DFT results

| Formula | Space group | Case | Functional | Remark | Average Poisson strain [%] |
|---|---|---|---|---|---|
| Heusler AuCuZn₂ | Fm3̄m, No. 225 | -2% [111] uniaxial strain | DFT (PBE) | doubtful | 0.645 |
| Cu₂H₂OS | Pm, No. 6 | -2.4% [010] uniaxial strain | DFT (PBE) | - | 1.117 |
| TaNb₂C₃ | P3̄m1, No. 164 | +3.6% [0001] uniaxial strain | DFT (PBE) | - | -0.880 |
| PbSb2O6-type SrSb2O6 | P-31m | -1% uniaxial strain along [0001] | DFT (PBEsol) | - | 0.161 |
| GaAl₃P₃As | R3m, No. 160 | +1% [0001] uniaxial strain | DFT (PBEsol) | - | -0.205 |
| Ge₃Si₁₁ | R3m, No. 160 | -1% [0001] uniaxial strain | DFT (PBEsol) | - | 0.185 |
| Ni₅Cu₃In₄ | P3m1, No. 156 | -2% [0001] uniaxial strain | DFT (PBEsol) | - | 0.498 |
| Co₂PtPdSi₂ | P4̄m2, No. 115 | +1.5% [001] uniaxial strain | DFT (PBE) | - | -0.374 |
| ordered Mg₀.₅Cd₀.₅Te | P4̄m2, No. 115 | -2.4% [001] uniaxial strain | DFT (PBEsol) | - | 0.966 |
| Co3Ge2S2 | R-3m | -2.4% uniaxial strain along [0001] | DFT (PBEsol) | - | 0.740 |
| CdCrSe₂ | R3m, No. 160 | +1% [112̄0] uniaxial strain | DFT (PBEsol) | - | -0.431 |
| ordered MoS₁.₅Se₀.₅ | P3m1, No. 156 | -1.5% [11̄00] uniaxial strain | PBE+D3(BJ) | - | 0.278 |
| SrNbSbS₆ | P312, No. 149 | +3% [0001] uniaxial strain | DFT (LDA) | - | -0.612 |
| Au₂In₃Sn | R3m, No. 160 | +0.5% [11̄00] uniaxial strain | DFT (PBEsol) | - | -0.188 |
| ordered Ge₀.₁₂₅Si₀.₈₇₅C | P3m1, No. 156 | -1.5% [0001] uniaxial strain | DFT (PBE) | - | 0.142 |
| Cu₈O₃S | P4̄2m, No. 111 | +1% [110] uniaxial strain | DFT (PBEsol) | - | -0.509 |